trigonal Mg2Hg6S5Se3 (space group #156) by rMS-RPBEl (remark: doubtful: it includes the strain energy of another functional's geometry) => E_form -0.40 eV per atom